TASK predicts that an O dangling bond (backed by two Hf) near the interface of amorphous HfO2 on monolayer WSe2 (1.5 Å into the amorphous HfO2 from interface 1) (remark: one site in one model; shallow levels aren't counted; a metastable neutral radical may be missing) has a stable charge across the gap of monolayer WSe2 of -1 e.